First-principles data

With DFT (PBEsol), we obtain for tetragonal PbSr$_{3}$S$_{4}$ (space group P4/mmm) (cell parameters taken from Sr$_{3}$CaS$_{4}$) a mean NN distance of 2.939 Å and an average Pb-site bond length (6 nearest neighbors) of 2.952 Å.

Calculations on SnSiO4 (space group Cc) with PET-MAD-S 1.6 (machine-learned potential) yield a cell volume per atom of 17 Å^3/atom.

Calculations on In2HfBr2I4 (space group C2/m) (+3% biaxial strain in the (100) plane) with hybrid DFT (HSE06) yield a cell volume per atom of 42 Å^3/atom.

As measured, CaO (Fm-3m) has a refractive index of 1.83 (at 589.3 nm, 293 K). With DFT (r2SCAN), we obtain for hexagonal CaO (space group P6$_{3}$/mmc) a threshold energy for strong absorption (10 per micrometer) of 4.626 eV, a 589 nm reflectivity of 10.43 %, a 589 nm refractive index of 1.954, an extinction coefficient at 589 nm of 0.000, a 193 nm refractive index of 2.494 and an extinction coefficient at 193 nm of 0.662.

With B1WC, we obtain for Pb5STe2Se2 (space group Imm2) (+1.5% uniaxial strain along [010]) a theoretical VBM–CBM gap of 1.0 eV.

Calculations on trigonal In$_{4}$NAs$_{3}$ (space group P3m1) with TM yield a theoretical VBM–CBM gap of 0.0 eV.

Calculations on rhombohedral Pt$_{6}$Ta$_{7}$ (space group R$\bar{3}$m) with hybrid DFT (HSE06) yield a DOS within ~0.4 eV of E$_{F}$ of 0.496 states/eV per atom.

Calculations on quaternary Heusler SnCoRhMn with MACE-MPA-0 (machine-learned potential) yield an incompressibility of 174 GPa.

Calculations on orthorhombic AgLi$_{2}$Sr (space group Cmcm) with SOGGA yield a theoretical VBM–CBM gap of 0.0 eV.

When unstrained SnSe (orthorhombic, Pnma) is measured, the hole mass is 0.15 m_e (density-of-states). Calculations on monoclinic SnSe (space group P2$_{1}$/m) (under uniaxial strain of -1% in the [100] direction) with hybrid DFT (HSE06) (remark: doubtful) yield a direction-averaged hole mass m$_{h}$ (harmonic mean) of 0.142 mₑ.

Calculations on tetragonal CdRhSr$_{2}$N (space group P4/mmm) with DFT (PBEsol) yield a C$_{33}$ of 277.3 GPa, a C$_{44}$ of 33.15 GPa, a ν (Hill average) of 0.274, a longitudinal wave speed c$_{L}$ in a polycrystal of 4.381 km s⁻¹, a S-wave velocity of the polycrystalline material of 2.444 km s⁻¹ and a Debye temperature from elastic constants of 288.5 K.

With DFT (PBEsol), we obtain for hexagonal InNb$_{3}$ (space group P6$_{3}$/mmc) a DOS within ~0.2 eV of E$_{F}$ of 1.307 states/eV per atom.